Mg2NbO6Y [R3, No. 146] by WC => mean electron mass 1.99 electron masses
Cd5S4Te [I-4] by DFT-PBEsol => mean electron mass 0.09 electron masses